B2 ruthenium aluminide, (110) face, thickness t = 6.3 Å | DFT (PBE) | electronic density of states near the Fermi level (within about 0.2 eV) 0.946 states/eV per atom
AgSe, (110) film, about 10 Å thick, with S for the outermost Se | DFT (PBEsol) | electronic density of states near the Fermi level (within about 0.2 eV) 0.954 states/eV per atom
MnFeNi2 (I-4m2), (100) surface, 3.6 Å film | DFT (PBE) | electronic density of states near the Fermi level (within about 0.2 eV) 1.067 states/eV per atom | DOS spin polarization near EF -61.23 % | largest single-site spin moment (m_max) 3.908 μB
Nb2AlC MAX phase (P63/mmc), (10-10) face, thickness t = 10.7 Å | r2SCAN meta-GGA | electronic density of states near the Fermi level (within about 0.2 eV) 0.529 states/eV per atom